- gas-phase dissociation S(OH)(OtBu)⁻ (rearranged) → S(OH)⁻ + OtBu: ωB97M-V//ωB97X-D3(BJ) (remark: not checked against measurements) dissociation energy at 0 K 2.48 eV
- gas-phase dissociation of the loosely bound CoCl2(AsH3)⁻ complex into CoCl(AsH3)⁻ and Cl: ωB97M-V//ωB97X-D3(BJ) (remark: not checked against measurements; a ground state's spin is unsure; spin-contaminated) dissociation energy at 0 K 5.24 eV
- gas-phase dissociation V(SiMe3)Cl3⁻ → V(SiMe3)Cl2⁻ + Cl: ωB97M-V//ωB97X-D3(BJ) (remark: not checked against measurements) dissociation energy at 0 K 4.31 eV
- gas-phase dissociation BMe2(acac)⁺ → BMe(acac) + CH3⁺, acac: acetylacetonato: ωB97M-V//ωB97X-D3(BJ) (remark: not checked against measurements) dissociation energy at 0 K 4.02 eV